Computed values

zinc-blende indium monoarsenide (space group #216), tin on the indium site (Sn$_\text{In}$), charge state +1, free-carrier scattering neglected, defect concentration 1 × 10²⁰ cm⁻³, T = 300 K, RTA by PBEsol (partly with r2SCAN force constants) + T-matrix and Boltzmann transport (remark: the same calculation in r2SCAN missed its lab check on dopants that give free carriers; the defect's scattering is probably a little low; the host's gap nearly or wholly closes in this functional) → phonon frequency f_50 at 50% of the accumulated κ$_{ph}$ 1.0 THz, phonon mean free path at 50% cumulative thermal conductivity 340 nm
zinc-blende gallium monophosphide (space group #216), hydrogen interstitial (H$_\text{i}$), charge state +1, free-carrier scattering neglected, defect concentration 1 × 10²⁰ cm⁻³, T = 300 K, RTA by HSE06 (partly with r2SCAN force constants) + T-matrix and Boltzmann transport (remark: the same calculation in r2SCAN missed its lab check on dopants that give free carriers; the defect's scattering is probably a little low; rough, as an atom is too loosely held to be harmonic) → phonon frequency f_50 at 50% of the accumulated κ$_{ph}$ 1.7 THz, phonon mean free path at 50% cumulative thermal conductivity 180 nm
β-Ga2O3 (space group C2/m), N on O's site, threefold (two tetrahedral Ga neighbors) O site, charge -1, no free-carrier scattering, 1e20 defects/cm³, 300 K, relaxation-time approximation by PBEsol (partly with r2SCAN force constants) + T-matrix and Boltzmann transport (remark: the same calculation in r2SCAN missed its lab check on dopants that give free carriers; the defect's scattering is probably a little low) → phonon frequency f_50 at 50% of the accumulated κ$_{ph}$ 2.2 THz, phonon mean free path at 50% cumulative thermal conductivity 75 nm
α-Al2O3 (space group R-3c), Ba on Al's site, charge -1, Ba relaxed off the site, no free-carrier scattering, 1e20 defects/cm³, 300 K, relaxation-time approximation by r2SCAN + T-matrix and Boltzmann transport (remark: this method missed its lab check on dopants that give free carriers; the defect's scattering is probably a little low) → phonon frequency f_50 at 50% of the accumulated κ$_{ph}$ 4.6 THz, phonon mean free path at 50% cumulative thermal conductivity 37 nm
beta-trisilicon tetranitride, magnesium on the silicon site (Mg$_\text{Si}$), charge state -2, free-carrier scattering neglected, defect concentration 1 × 10²⁰ cm⁻³, T = 300 K, RTA by PBEsol (partly with r2SCAN force constants) + T-matrix and Boltzmann transport (remark: the same calculation in r2SCAN missed its lab check on dopants that give free carriers; the defect's scattering is probably a little low; this method makes the pure crystal's conductivity far too high) → phonon frequency f_50 at 50% of the accumulated κ$_{ph}$ 3.4 THz, phonon mean free path at 50% cumulative thermal conductivity 310 nm
3C-SiC (space group F-43m), Ge on C's site, charge +2, 2 unpaired electrons, no free-carrier scattering, 1e20 defects/cm³, 300 K, relaxation-time approximation by HSE06 (partly with r2SCAN force constants) + T-matrix and Boltzmann transport (remark: the same calculation in r2SCAN missed its lab check on dopants that give free carriers; the defect's scattering is probably a little low; leaves out scattering by the defect's spin or reorientation; may not be converged in the phonon mesh; rough, as its electronic state depends on the k-points) → phonon frequency f_50 at 50% of the accumulated κ$_{ph}$ 1.9 THz, phonon mean free path at 50% cumulative thermal conductivity 3100 nm
zinc-blende gallium monoarsenide (space group #216), titanium on the gallium site (Ti$_\text{Ga}$), charge state +1, free-carrier scattering neglected, defect concentration 1 × 10²⁰ cm⁻³, T = 300 K, RTA by r2SCAN + T-matrix and Boltzmann transport (remark: this method missed its lab check on dopants that give free carriers; the defect's scattering is probably a little low) → phonon frequency f_50 at 50% of the accumulated κ$_{ph}$ 1.6 THz, phonon mean free path at 50% cumulative thermal conductivity 140 nm
wurtzite gallium mononitride (space group #186), lanthanum on the gallium site (La$_\text{Ga}$), defect charge q = 0, n$_{def}$ = 1 × 10^20 cm^-3, T = 300 K, RTA solution by r2SCAN + T-matrix and Boltzmann transport (remark: this method missed its lab check) → phonon frequency f_50 at 50% of the accumulated κ$_{ph}$ 3.7 THz, phonon mean free path at 50% cumulative thermal conductivity 140 nm
zincite (zinc monoxide), aluminum on the zinc site (Al$_\text{Zn}$), charge state +1, free-carrier scattering neglected, defect concentration 1 × 10²⁰ cm⁻³, T = 300 K, RTA by HSE06 (partly with r2SCAN force constants) + T-matrix and Boltzmann transport (remark: the same calculation in r2SCAN missed its lab check on dopants that give free carriers; the defect's scattering is probably a little low) → phonon frequency f_50 at 50% of the accumulated κ$_{ph}$ 1.9 THz, phonon mean free path at 50% cumulative thermal conductivity 180 nm
cubic indium monophosphide (space group #216), tungsten on the indium site (W$_\text{In}$), charge state +1, 2 unpaired electrons, free-carrier scattering neglected, defect concentration 1 × 10²⁰ cm⁻³, T = 300 K, RTA by HSE06 (partly with r2SCAN force constants) + T-matrix and Boltzmann transport (remark: the same calculation in r2SCAN missed its lab check on dopants that give free carriers; the defect's scattering is probably a little low; leaves out scattering by the defect's spin or reorientation) → phonon frequency f_50 at 50% of the accumulated κ$_{ph}$ 1.4 THz, phonon mean free path at 50% cumulative thermal conductivity 490 nm
monoclinic hafnium(IV) oxide, boron on the hafnium site (B$_\text{Hf}$), 1E20 defects/cm3 of charge -1, B shifted off its lattice site (interstitial-like, adjacent vacancy), no phonon scattering by carriers, single-mode RTA, 300 K by HSE06 (partly with r2SCAN force constants) + T-matrix and Boltzmann transport (remark: the same calculation in r2SCAN missed its lab check on dopants that give free carriers; the defect's scattering is probably a little low; the host's anharmonic force constants fit less well than usual) → phonon frequency f_50 at 50% of the accumulated κ$_{ph}$ 2.1 THz, phonon mean free path at 50% cumulative thermal conductivity 33 nm
wurtzite AlN (space group P63mc), Fe on Al's site, charge -1, 4 unpaired electrons, no free-carrier scattering, 1e20 defects/cm³, 300 K, relaxation-time approximation by HSE06 (partly with r2SCAN force constants) + T-matrix and Boltzmann transport (remark: the same calculation in r2SCAN missed its lab check on dopants that give free carriers; the defect's scattering is probably a little low; leaves out scattering by the defect's spin or reorientation) → phonon frequency f_50 at 50% of the accumulated κ$_{ph}$ 4.3 THz, phonon mean free path at 50% cumulative thermal conductivity 110 nm